Calculated properties

[r²SCAN] an O vacancy with added NH near the interface of amorphous Al2O3 on amorphous SiO2, 0.6 Å into the amorphous Al2O3 from interface 1 (remark: one site in one model; one charge is only metastable; the glass itself may hold the carrier; the same calculation in HSE06 missed its lab check): thermodynamic charge-state transition energy (+2/+1) measured from the valence band top of amorphous Al2O3 = -0.86 eV